Simulation summary

crystal  space group  case  functional  μ(Rh) at the transition state [Bohr magnetons]  relaxation volume at the saddle point [Å³]  closest Rh-Si contact in the saddle-point configuration [angstrom]  closest Rh-W contact in the saddle-point configuration [angstrom]
Si2 W1  I4/mmm, #139  rhodium diffusion by exchange with a vacancy, W-site substitutional–vacancy pair, vacancy also on the W site  r2SCAN meta-GGA  0  8.5  2.46  3.00